Crystal & System & Method & Remark & Result \\
\hline
hydroxylated wurtzite ZnO(10-10), with 3.0 terminal OH, 3.0 bridging OH and 3.0 H2O per nm² of surface & Cl atom (in Cl3Ti; bonded to Ti; one of 3 alike) of the adsorbed product of the step O-H* + TiCl4 → O-TiCl3* + HCl, adsorbed at a surface density of 0.75 × 10¹⁴ per cm² & HSE06 ΔSCF on r²SCAN+rVV10 geometries & not checked against measurements; the product may have lower forms & E_B(Cl 2p3/2) − E_B(Cl 2p3/2, Cl bonded to Ti in TiCl4 gas) -3.47 eV \\
hydroxylated monoclinic HfO2(-111), with 2.3 terminal OH and 2.3 bridging OH per nm² & Cl atom (bonded to Nb; Cl-Nb 2.32 Å; one of 2 alike) of intact adsorbed NbCl5, coverage 0.76 per nm² & PBEsol ΔSCF on r²SCAN+rVV10 geometries & not checked against measurements; a bond of the surface opens & ΔBE Cl 2p3/2 vs. gaseous NbCl5 reference averaged over 5 Cl atoms bonded to Nb -1.87 eV \\
bare (111) surface of cubic bixbyite In2O3 & Cl atom (in ClH2Si; bonded to Si) of reacted SiH2Cl2 (split into ClH2Si (on O) and Cl (on In)), adsorbed at a surface density of 0.56 × 10¹⁴ per cm² & r²SCAN ΔSCF on r²SCAN+rVV10 geometries & not checked against measurements; other products may be lower & E_B(Cl 2p3/2) − E_B(Cl 2p3/2, Cl bonded to Si in SiH2Cl2 gas) -0.71 eV; ΔBE_initial(Cl 2p3/2) vs. Cl bonded to Si in SiH2Cl2(g) 0.77 eV; core-hole screening part of the Cl 2p3/2 CLS relative to Cl bonded to Si in an isolated SiH2Cl2 molecule -1.48 eV \\
bare TiN(100) & Cl atom (bonded to Ti of the surface) of the adsorbed product of the step TiCl4 → TiCl3* + Cl*, coverage 0.86 per nm² & PBEsol ΔSCF on r²SCAN+rVV10 geometries & not checked against measurements; not fully relaxed in its magnetic state; the product may have lower forms & Cl 2p3/2 binding energy shift relative to Cl bonded to Ti in gas-phase TiCl4 (work function of the adsorbate-free surface added) -5.12 eV \\